Calculated properties

Calculations on a neutral Cl vacancy in BaPbCl4 (P4/mmm) (24-atom cell) with mTASK yield a total spin moment ms of the cell of 1.013 Bohr magnetons and a largest local spin magnetic moment μ_spin of 0.134 Bohr magnetons.

Calculations on the (110) L21 Ni2CuSb surface (6.3 Å thick film) with BLYP yield a density of states N(E) averaged over approximately EF ± 0.2 eV of 0.779 states/eV per atom.